DFT results

- zinc-blende SiC, point defect W_Si, 1E20 defects/cc, defect charge +2, free-carrier scattering off: r2SCAN + T-matrix and Boltzmann transport (remark: this method missed its lab check on dopants that give free carriers; the defect's scattering is probably a little low) lattice thermal conductivity at 300 K (with only the defect's force-constant change) 347 W/(m K)
- 2H-AlN, point defect H_N, uncharged, H shifted off its lattice site, akin to an interstitial next to a vacancy, 1E20 defects per cm³, mean over directions: HSE06 (partly with r2SCAN force constants) + T-matrix and Boltzmann transport (remark: the same calculation in r2SCAN missed its lab check) lattice thermal conductivity at 300 K (free paths limited by boundaries to 20 nm) 27.7 W/(m K), lattice thermal conductivity at 300 K (free paths limited by boundaries to 100 nm) 53.7 W/(m K), lattice thermal conductivity at 300 K (free paths limited by boundaries to 1000 nm) 83.0 W/(m K)
- wurtzite ZnO (space group P6₃mc, no. 186), point defect Liᵢ, q = +1, without phonon-carrier scattering, orientational average: PBEsol (partly with r2SCAN force constants) + T-matrix and Boltzmann transport (remark: the same calculation in r2SCAN missed its lab check on dopants that give free carriers; the defect's scattering is probably a little low) lattice thermal conductivity at 300 K (1e17 defects/cm³) 46.4 W/(m K), lattice thermal conductivity at 300 K (1e18 defects/cm³) 46.2 W/(m K), lattice thermal conductivity at 300 K (1e19 defects/cm³) 44.9 W/(m K), lattice thermal conductivity at 300 K (1e20 defects/cm³) 36.1 W/(m K), lattice thermal conductivity at 300 K (1e21 defects/cm³) 18.4 W/(m K)
- Si-I, point defect Cᵢ, with 1 × 10²⁰ cm⁻³ of charge-neutral defects: HSE06 (partly with r2SCAN force constants) + T-matrix and Boltzmann transport (remark: the same calculation in r2SCAN missed its lab check; rough, as its electronic state depends on the k-points; rough, as an atom is too loosely held to be harmonic) lattice thermal conductivity at 300 K (free paths limited by boundaries to 20 nm) 13.1 W/(m K), lattice thermal conductivity at 300 K (free paths limited by boundaries to 100 nm) 24.0 W/(m K), lattice thermal conductivity at 300 K (free paths limited by boundaries to 1000 nm) 35.4 W/(m K)
- alpha-Al2O3 (space group R-3c), Mn on Al's site, charge -1, 5 unpaired electrons, no free-carrier scattering, averaged over directions: r2SCAN + T-matrix and Boltzmann transport (remark: this method missed its lab check on dopants that give free carriers; the defect's scattering is probably a little low; leaves out scattering by the defect's spin or reorientation) lattice thermal conductivity at 300 K (1e17 defects/cm³) 39.5 W/(m K), lattice thermal conductivity at 300 K (1e18 defects/cm³) 39.4 W/(m K), lattice thermal conductivity at 300 K (1e19 defects/cm³) 38.3 W/(m K), lattice thermal conductivity at 300 K (1e20 defects/cm³) 32.2 W/(m K), lattice thermal conductivity at 300 K (1e21 defects/cm³) 19.1 W/(m K)
- β-Si₃N₄, point defect Mn_Si, isotropic average, -2 charge state, 5 unpaired spins, electron-phonon scattering not included: PBEsol (partly with r2SCAN force constants) + T-matrix and Boltzmann transport (remark: the same calculation in r2SCAN missed its lab check on dopants that give free carriers; the defect's scattering is probably a little low; leaves out scattering by the defect's spin or reorientation; may not be converged in the phonon mesh; this method makes the pure crystal's conductivity far too high) lattice thermal conductivity at 300 K (1e17 defects/cm³) 162 W/(m K), lattice thermal conductivity at 300 K (1e18 defects/cm³) 157 W/(m K), lattice thermal conductivity at 300 K (1e19 defects/cm³) 125 W/(m K), lattice thermal conductivity at 300 K (1e20 defects/cm³) 61.4 W/(m K)
- baddeleyite (ZrO₂), point defect H_O, 3-fold O site, q = +1, 1e20 cm⁻³ defects, no phonon-carrier scattering, isotropic average: r2SCAN + T-matrix and Boltzmann transport (remark: this method missed its lab check on dopants that give free carriers; the defect's scattering is probably a little low; the host's anharmonic force constants fit less well than usual) lattice thermal conductivity at 300 K (with only the defect's force-constant change) 10.1 W/(m K)
- B1 MgO, point defect P_O, 1E20 defects/cc, defect charge -1, free-carrier scattering off: r2SCAN + T-matrix and Boltzmann transport (remark: this method missed its lab check on dopants that give free carriers; the defect's scattering is probably a little low) lattice thermal conductivity at 300 K (free paths limited by boundaries to 20 nm) 14.9 W/(m K), lattice thermal conductivity at 300 K (free paths limited by boundaries to 100 nm) 22.5 W/(m K), lattice thermal conductivity at 300 K (free paths limited by boundaries to 1000 nm) 30.4 W/(m K)
- zinc-blende BN, point defect Cuᵢ, 1E20 defects/cc, defect charge -1, free-carrier scattering off: PBEsol (partly with r2SCAN force constants) + T-matrix and Boltzmann transport (remark: the same calculation in r2SCAN missed its lab check on dopants that give free carriers; the defect's scattering is probably a little low; from a small supercell, whose images affect the defect strongly) lattice thermal conductivity at 300 K (free paths limited by boundaries to 20 nm) 50.4 W/(m K), lattice thermal conductivity at 300 K (free paths limited by boundaries to 100 nm) 104 W/(m K), lattice thermal conductivity at 300 K (free paths limited by boundaries to 1000 nm) 156 W/(m K)
- zinc-blende InP, point defect Sn_P, 1E20 defects/cc, defect charge -1, free-carrier scattering off: HSE06 (partly with r2SCAN force constants) + T-matrix and Boltzmann transport (remark: the same calculation in r2SCAN missed its lab check on dopants that give free carriers; the defect's scattering is probably a little low) lattice thermal conductivity at 300 K (with only the defect's force-constant change) 40.1 W/(m K)
- ZnInGaO4 (space group R3m), B on Ga's site, ordered model, charge +2, B relaxed off the site, no free-carrier scattering, 1e20 defects/cm³, averaged over directions: PBEsol (partly with r2SCAN force constants) + T-matrix and Boltzmann transport (remark: the same calculation in r2SCAN missed its lab check on dopants that give free carriers; the defect's scattering is probably a little low; the real, disordered material conducts heat much less well) lattice thermal conductivity at 300 K (with only the defect's force-constant change) 15.5 W/(m K)
- C (space group Fd-3m), Te on C's site, charge -1, 1 unpaired electron, Te relaxed off the site, no free-carrier scattering, 1e20 defects/cm³: PBEsol (partly with r2SCAN force constants) + T-matrix and Boltzmann transport (remark: the same calculation in r2SCAN missed its lab check on dopants that give free carriers; leaves out scattering by the defect's spin or reorientation; from a small supercell, whose images affect the defect strongly) lattice thermal conductivity at 300 K (free paths limited by boundaries to 20 nm) 54.6 W/(m K), lattice thermal conductivity at 300 K (free paths limited by boundaries to 100 nm) 117 W/(m K), lattice thermal conductivity at 300 K (free paths limited by boundaries to 1000 nm) 176 W/(m K)